CuAsCl4 [C2/m]; PBEsol0; computed minimum direct band gap: 2.437 eV
BaTiO3 [Amm2], -0.8% biaxial strain in the (001) plane; PET-MAD-S 1.6+D3(BJ) (machine-learned potential); energy relative to the unstrained structure: 1.791 meV per atom; mean biaxial stress (tension positive): -2.850 GPa
Al2AsSb [P-4m2]; DFT (PBE); bulk modulus: 57 GPa
AlB4N5 [R3m]; DFT (PBE); ΔHf: -1.00 eV per atom
GaN [P-6m2]; DFT-LDA (remark: doubtful: it relaxed to a cell whose proportions differ from the given one's by over 8%); me*: 0.14 m₀ [measured: GaN (wurtzite, P63mc): electron mass = 0.2 m_e (at band edge)]
Hf3TiN4 [P21/m], -1.2% biaxial strain in the (100) plane; DFT (PBE); density of states N(E) averaged over approximately EF ± 0.4 eV: 0.320 states/eV per atom
Ca2TiPbO6 [Fm-3m]; r²SCAN0; computed minimum direct band gap: 4.552 eV
LaAgTi2O6 [P4/mmm]; r²SCAN+D3(BJ); mean atomic volume: 11.6 Å3/atom